{"compound": "W_2 on clean Si(100)-p(2×2) with buckled dimers", "method": "r2SCAN+rVV10", "remark": "this method missed its lab check; reactions weren't searched for, so a lower one may exist", "energy of a form that breaks surface bonds, relative to the lowest intact form [eV]": -0.72}